single Mg atom adsorbed on the bare Ta-terminated θ-TaN(0001) surface; transition-state theory on rev-vdW-DF2 (remark: the same calculation in r2SCAN+rVV10 missed its lab check on barriers; only a scale, as the barrier is under 3 kT); single-path hopping rate in the most favourable direction at 250 °C 1.6e+11 s⁻¹; single-path hopping rate in the most favourable direction at 400 °C 3e+11 s⁻¹
dissociation of adsorbed Al(N(CH₃)₂)2 into adsorbed Al(N(CH₃)₂) and N(CH₃)₂ on Al/Co-terminated CoAl(110); harmonic transition-state theory on r2SCAN+rVV10//rev-vdW-DF2 (remark: the same calculation in rev-vdW-DF2 missed its lab check on barriers; the slab's lower magnetic state isn't used); base-10 logarithm of the forward reaction rate constant in s⁻¹ at 200 °C 9.3; base-10 logarithm of the forward reaction rate constant in s⁻¹ at 300 °C 10.0; base-10 logarithm of the forward reaction rate constant in s⁻¹ at 400 °C 10.6; log10(k_rev/s⁻¹) at 300 °C, per site at unit coverages 7.4
the gas-phase dissociative electron attachment e⁻ + GeFI3 → GeFI2 + I⁻; B2GP-PLYP-D3(BJ)//ωB97X-D3(BJ) (remark: not checked against measurements); thermodynamic threshold energy at 0 K -0.47 eV
(Gd + Ta)-doped rutile TiO₂ (8-f.u. cell, Ti sites substituted with 1 Gd and 1 Ta), most stable configuration found, fully relaxed cell, P1 symmetry; r2SCAN+rVV10 (remark: not checked against measurements); ⟨Ti–X⟩ bond length 1.939 angstrom; minimum first-shell bond length R_min of Ti 1.813 angstrom; effective CN of Ti atoms 5.4; maximum Ti displacement from the ideal position 0.29 angstrom; ⟨Gd–X⟩ bond length 2.219 angstrom; minimum first-shell bond length R_min of Gd 2.185 angstrom
otherwise H-covered 4H-SiC(000-1) with bilayer steps, reaction PH2* → PH* + H* (decomposition of an adsorbed fragment; the group's H moves to a surface Si atom that is two bonds from its site) at two neighbouring atoms of a step's edge (Si-PH2 and bare Si), 2.62 nm² cell; RPBE//r2SCAN+rVV10 (remark: r2SCAN+rVV10 missed its lab check on barriers); E_act 0.39 eV; barrier for the reverse reaction 0.58 eV
gaseous Ta(NEtMe)3⁻, doublet, anion of: tris(ethylmethylamido)tantalum; PBE0-D3(BJ)//ωB97X-D3(BJ) (remark: the ion is at best metastable); electronic energy of the quartet relative to the doublet 0.27 eV
hydroxylated α-Al₂O₃(0001) surface with 15.3 bridging OH groups per nm², C atom (in C8H10O2Ru; bonded to 2 H, C and Ru; one of 2 alike) of the adsorbed product of the step Ru(dmbd)(CO)3 → Ru(dmbd)(CO)2* + CO (dmbd = 2,3-dimethylbutadiene), surface concentration Γ = 0.73 nm⁻²; HSE06 ΔSCF on r2SCAN+rVV10 geometries (remark: not checked against measurements; the product may have lower forms); core-level C 1s binding-energy shift (relative to C bonded to 2 H, C and Ru in gaseous Ru(dmbd)(CO)3) -1.40 eV
interstitial H in amorphous Ga2O3, 180-atom sample no. 3; DD-PBE0 (remark: a learned potential made the glass; not checked against measurements); (+1/-1) CTL below the CBM (minimum-energy site for each charge, hydridic H only at -1) 0.24 eV; energy separation E_C − E_T for the +1/-1 transition between the lowest-energy sites of the two charge states 0.35 eV
SiH2(NHtBu)2 adsorbed on Si(100)-(2×1), with one H on each dimer atom, non-dissociative adsorption, θ = 0.42 nm⁻²; r2SCAN+rVV10 (remark: not checked against measurements); binding energy to the surface (negative if bound) -0.50 eV
single gas-phase pair of neutral K and Rh atoms, state: lowest found, energy reference: free atoms; scalar-relativistic ωB97M-V (remark: not checked against measurements); pair interaction energy at an interatomic distance of 1.2 Å 44.28 eV; pair interaction energy at an interatomic distance of 1.3 Å 27.72 eV; pair interaction energy at an interatomic distance of 1.4 Å 16.91 eV; pair interaction energy at an interatomic distance of 1.5 Å 9.898 eV; pair interaction energy at an interatomic distance of 1.6 Å 5.454 eV; pair interaction energy at an interatomic distance of 1.8 Å 1.117 eV
InGaZnO₄ in the amorphous state, O atom (bonded to 1 In, 2 Ga and 1 Zn; 2.64 Å from the defect) at interstitial H (charge -1; as H on metal; nearest metals Ga at 1.7 Å, Zn at 1.8 Å, Ga at 2.9 Å, Zn at 2.9 Å and Ga at 3.2 Å); HSE06 on r2SCAN geometries (remark: such values missed their lab check; a learned potential made the glass; usually not the lowest form at this charge); ¹⁷O NMR quadrupolar coupling parameter C_Q -3.16 MHz
amorphous multicomponent oxide with In, Ga and Zn cations in a mole ratio of 5:1:3, O atom (bonded to 2 In, 1 Ga and 1 Zn; 2.78 Å from the defect) at interstitial H (charge -1; as H on metal; nearest metals In at 1.9 Å, In at 2.1 Å, Ga at 2.2 Å, Zn at 3.0 Å and Zn at 3.1 Å); r2SCAN meta-GGA (remark: such values missed their lab check; a learned potential made the glass; usually not the lowest form at this charge); ¹⁷O NMR quadrupolar coupling parameter C_Q 2.34 MHz; η_Q 0.10
zinc blende GaN co-doped with 16.7% Ca and 16.7% Zr on the cation sites, fully relaxed Ga₃₂Ca₈Zr₈N₄₈ supercell, one special quasi-random structure; r2SCAN+rVV10 (remark: not checked against measurements); lattice parameter a 4.692 angstrom
gas-phase reaction Rh(EtCp)(chd) + H2 → RhH(chd) + EtCpH, chd: 1,3-cyclohexadiene; PBE0-D3(BJ) (remark: not checked against measurements); 298 K reaction enthalpy 237.1 kJ mol⁻¹; ΔS of reaction at T = 298 K and p = 1 bar 84 J/(mol K)
monoclinic zirconium(IV) oxide, Cl replacing O next to the O vacancy (Cl_O–V_O), charge -2, spin 1/2, on the O site with 4 Zr at a mean 2.21 Å and the O site with 3 Zr at a mean 2.09 Å, about C1 symmetry, nucleus: O with 4 Zr at 2.14 to 2.30 Å, 2.3 Å from the atom with the most spin; DD-PBE0 on HSE06 geometries; isotropic ¹⁷O hyperfine constant A_iso -2.52 MHz; oxygen-17 anisotropic hyperfine constant b, defined by A∥ = a + 2b -2.64 MHz; net unpaired spin inside the atomic Voronoi polyhedron 0.035 electrons
single gas-phase pair of neutral B and Al atoms, most stable electronic state found; scalar-relativistic r2SCAN; energy spacing of the two most stable electronic configurations identified at an interatomic distance of 0.25 Å 0.67 eV; energy spacing of the two most stable electronic configurations identified at an interatomic distance of 0.3 Å 0.04 eV; energy spacing of the two most stable electronic configurations identified at an interatomic distance of 0.35 Å 0.15 eV; energy spacing of the two most stable electronic configurations identified at an interatomic distance of 0.4 Å 0.42 eV; energy spacing of the two most stable electronic configurations identified at an interatomic distance of 0.45 Å 0.78 eV; energy spacing of the two most stable electronic configurations identified at an interatomic distance of 0.6 Å 0.85 eV
W(110) (clean surface), reaction Ru(EtCp)(dmpd) → C14H19Ru* + H* (by C-H scission; Ru(EtCp)(dmpd) = (2,4-dimethylpentadienyl)(ethylcyclopentadienyl)ruthenium), 1.13 nm² supercell; optB88-vdW//r2SCAN+rVV10 (remark: r2SCAN+rVV10 missed its lab check on barriers; crowded by its periodic images; from a constrained structure, not a true saddle; the adsorbed molecule has a nearly broken bond); E_TS − E_IS, with the adsorbed state as initial state (IS) 2.10 eV
surface reaction NHN_ads → NH_ads + N_ads on single-crystal Mo(321); RPBE//rev-vdW-DF2; forward activation barrier from the adsorbed reactant 0.13 eV
heavily bismuth-doped silicon (Fd-3m, 3.12% of sites substituted, 1.5×10²¹ cm⁻³), periodic charge-neutral doping, pristine r2SCAN lattice constants, SOC not included; LAK on r2SCAN geometries (remark: not checked against measurements); cell volume times rms matrix element of the dopant potential between conduction states separated by 1.15 Å⁻¹ and lying 0.13 eV from the band edge 61 eV Å³
a-TiO₂ slab with 4.1 surface OH per nm², reaction O-H* + MoCl5 → O-MoCl4* + HCl at a full inhibitor layer of aniline (bound by aniline + OH* → C6H6N* + H2O; 2.7 per nm²), A = 1.46 nm², P = 10 Pa; transition-state theory on r2SCAN+rVV10 (remark: not checked against measurements; from a constrained structure, not a true saddle; its electronic state is in doubt; one patch of a glass that a learned potential made; the products lie above the transition state; with estimated vibrations); log10(A / s⁻¹) for the reaction from the adsorbed state at 400 °C 13.2; log k (base 10, k in s⁻¹) for the surface reaction from the adsorbed state at 400 °C 5.1
bare Ru(0001) slab, surface Ru atom (bonded to 9 Ru, and to Cl and Hf of the adsorbate; level with the adsorbate-free surface's top heavy atom) beside reacted HfCp2Cl2 (split into C10H10ClHf (on Ru) and Cl (on Ru)), surface concentration Γ = 0.99 nm⁻²; RPBE ΔSCF on r2SCAN+rVV10 geometries (remark: its lab check passed, but had no case like this; other products may be lower); binding energy E_b of the ruthenium 3d5/2 level with respect to the Fermi energy after calibration to one experimental line 279.76 eV; Ru 3d5/2 binding energy shift relative to the substrate peak -0.23 eV
monoclinic HfO2 (P21/c), Ru on Hf's site, net spin 1 μB at charge -1 and 0 μB at charge -2; HSE06 hybrid DFT (remark: such values missed their lab check); 0 K emission peak width (FWHM) for capture of a CBM electron by the -1 charge state 0.50 eV
reaction Ir(EtCp)(chd)* → Ir(cyclo[C(CHCH3)CHCHCHCH])(chd)* + H* on Ir(111), chd: 1,3-cyclohexadiene; harmonic transition-state theory on RPBE//rev-vdW-DF2; log10(k_rev/s⁻¹) at 300 °C, per site at unit coverages -4.1; log10 γ at 300 °C, γ = reaction probability per gas-surface collision -15.8
indium monoantimonide, Si replacing Sb (Si_Sb); HSE06 + a hydrogenic model with r2SCAN's band mass (remark: an unsure finite-size correction; spin-orbit coupling matters here, and is left out; this method missed its lab check); acceptor ionization energy (0/1−) 0.02 eV; (0/1−) defect level below the bottom of the conduction band 0.35 eV
N vacancy in a stack of amorphous SiO₂ sandwiched between TiN(001) electrodes, with an excess of 1.7 O per nm², outermost electrode layer at interface 1, site coordinated by 5 Ti, 8.6×10¹³ cm⁻²; r2SCAN meta-GGA (remark: one site in one model; only its sign was checked against measurements); shift in electron barrier height (positive if the EWF increases) -0.02 eV
a-SiO₂ slab with 4.1 surface OH per nm², reaction Ru(chd)(CO)3 → Ru(chd)(CO)2* + CO (Ru(chd)(CO)3 = tricarbonyl(1,3-cyclohexadiene)ruthenium) at a full inhibitor layer of (dimethylamino)trimethylsilane (bound by SiMe3(NMe2) + H* → SiC3H9* + C2H7N; 2.8 per nm²), less one molecule per cell,, 1.45 nm² supercell; rev-vdW-DF2//r2SCAN+rVV10 (remark: not checked against measurements; a product has no bond to the surface, and might desorb; one patch of a glass that a learned potential made; the slab has a lower form); energy change of reaction from isolated reactants to adsorbed products 1.01 eV; overall reaction energy, separated reactants to separated products 1.19 eV
the gas-phase dissociative ionization e⁻ + In(OAc)2 → In(OAc) + OAc⁺ (rearranged) + 2 e⁻; B2GP-PLYP-D3(BJ)//ωB97X-D3(BJ) (remark: not checked against measurements); thermodynamic threshold energy at 0 K 9.65 eV
gas-phase dissociative ionization e⁻ + BCl2(SMe) → BCl(SMe)⁺ + Cl + 2 e⁻; CCSD(T)//ωB97X-D3(BJ) (remark: not checked against measurements); thermodynamic threshold energy at 0 K 11.91 eV
D024 TiPt₃, r2SCAN-optimized geometry; PBEsol + Boltzmann transport with a constant mean free path (remark: not checked against measurements); [ρ(B) − ρ(0)]/ρ(0) (orbital, B ⊥ J, mean of three axes, Bλ = 100 T nm) 4.1 %; [ρ(B) − ρ(0)]/ρ(0) (orbital, B ⊥ J, mean of three axes, Bλ = 1000 T nm) 120 %; relative resistivity change from orbital motion in a longitudinal magnetic field, averaged over three axes at Bℓ = 100 T nm 0.83 %; relative resistivity change from orbital motion in a longitudinal magnetic field, averaged over three axes at Bℓ = 1000 T nm 11 %
NHN on Mo/N-terminated β-Mo₂N(001); optB88-vdW//rev-vdW-DF2 (remark: the same calculation in rev-vdW-DF2 missed its lab check); formation energy relative to NH₃(g) and H₂(g) -0.03 eV
Sc/V co-substituted anatase TiO₂ with 1 Sc and 1 V on the Ti sublattice per 16 f.u., most stable configuration found, fully relaxed cell, P1 symmetry, ideal anatase axes with a ≤ b; DFT-LDA (remark: the same calculation in PBEsol on the r2SCAN+rVV10 structure missed its lab check); ε_∞ along a 6.82; optical dielectric constant along the b axis 6.66; high-frequency relative permittivity parallel to the c axis 6.25
interstitial Cd in amorphous SiO₂, charge state 0, averaged over the lowest-energy site in each cell; r2SCAN+rVV10 on r2SCAN geometries (remark: not checked against measurements; a learned potential made the glass); solution energy relative to bulk Cd 0.93 eV; solution energy relative to an isolated Cd atom -0.40 eV